{"compound": "ScAsS4", "space_group": "I-4, tetragonal", "method": "HSE06", "remark": "doubtful: it relaxed to a cell whose proportions differ from the given one's by over 8%", "second-order elastic constant C13 [GPa]": 9.12, "second-order elastic constant C33 [GPa]": 12.17, "second-order elastic constant C44 [GPa]": 7.58, "Poisson's ratio (Voigt–Reuss–Hill average)": 0.343, "isotropic aggregate V_P [km/s]": 2.585, "isotropic aggregate V_S [km/s]": 1.264}
{"compound": "Bi5InEu2", "space_group": "I4/mmm, tetragonal", "method": "PBEsol", "remark": "not the ground state", "second-order elastic constant C13 [GPa]": 44.72, "second-order elastic constant C33 [GPa]": 56.79, "second-order elastic constant C44 [GPa]": 25.09, "largest on-site spin moment [Bohr magnetons]": 6.807, "Poisson's ratio (Voigt–Reuss–Hill average)": 0.359, "isotropic aggregate V_P [km/s]": 2.616}
{"compound": "CuRb2Cl3", "space_group": "I4/mmm, tetragonal", "method": "PBEsol", "second-order elastic constant C13 [GPa]": 7.37, "second-order elastic constant C33 [GPa]": 50.27, "second-order elastic constant C44 [GPa]": 4.35, "Poisson's ratio (Voigt–Reuss–Hill average)": 0.292, "isotropic aggregate V_P [km/s]": 2.697, "isotropic aggregate V_S [km/s]": 1.460}
{"compound": "1T-PdSe2", "space_group": "P-3m1", "method": "r2SCAN+D3(BJ)", "second-order elastic constant C13 [GPa]": 40.15, "second-order elastic constant C33 [GPa]": 60.69, "second-order elastic constant C44 [GPa]": 13.91, "Poisson's ratio (Voigt–Reuss–Hill average)": 0.331, "isotropic aggregate V_P [km/s]": 3.579, "isotropic aggregate V_S [km/s]": 1.799}
{"compound": "Mg5SeTe4", "space_group": "I-4, tetragonal", "method": "PBEsol", "second-order elastic constant C13 [GPa]": 33.71, "second-order elastic constant C33 [GPa]": 47.94, "second-order elastic constant C44 [GPa]": 17.47, "Poisson's ratio (Voigt–Reuss–Hill average)": 0.356, "isotropic aggregate V_P [km/s]": 3.843, "isotropic aggregate V_S [km/s]": 1.815}
{"compound": "CdNa2STe", "space_group": "P3m1, trigonal", "method": "PBEsol+D3", "second-order elastic constant C13 [GPa]": 22.91, "second-order elastic constant C33 [GPa]": 44.43, "second-order elastic constant C44 [GPa]": 19.64, "Poisson's ratio (Voigt–Reuss–Hill average)": 0.297, "isotropic aggregate V_P [km/s]": 3.659, "isotropic aggregate V_S [km/s]": 1.968}
{"compound": "TiFePd2", "space_group": "I4/mmm", "method": "HSEsol", "second-order elastic constant C13 [GPa]": 140.4, "second-order elastic constant C33 [GPa]": 298.1, "second-order elastic constant C44 [GPa]": 103.6, "largest on-site spin moment [Bohr magnetons]": 3.354, "Poisson's ratio (Voigt–Reuss–Hill average)": 0.311, "isotropic aggregate V_P [km/s]": 5.573}
{"compound": "Co2MnGa", "space_group": "P4/mmm", "system": "started as P4/mmm (form 1)", "observed": "Co2MnGa (L21, Fm-3m): ordered moment 3 μB (for Mn)", "method": "r2SCAN", "second-order elastic constant C13 [GPa]": 127.3, "second-order elastic constant C33 [GPa]": 233.3, "second-order elastic constant C44 [GPa]": 130.9, "largest on-site spin moment [Bohr magnetons]": 3.292, "Poisson's ratio (Voigt–Reuss–Hill average)": 0.253, "isotropic aggregate V_P [km/s]": 5.765}